Computed values

(101) surface of α-cristobalite SiO₂ with a single-silanol density of 4.9 nm⁻², Si atom (in Cl5Si2; bonded to 2 Cl and Si, and to O of the surface) of the adsorbed product of the step O-H* + Si2Cl6 → O-Si(SiCl3)Cl2* + HCl (SiCl3 = trichlorosilyl), areal coverage of 0.61 per square nanometer / r2SCAN on r2SCAN+rVV10 geometries (remark: the product may have lower forms) / Q_Bader of Si (ground state) 2.40 e / q_Bader(Si) with the core hole (hole charge included) 1.71 e / ΔN_Bader of the adsorbate (core-hole state minus ground state, overestimates charge transfer) 0.21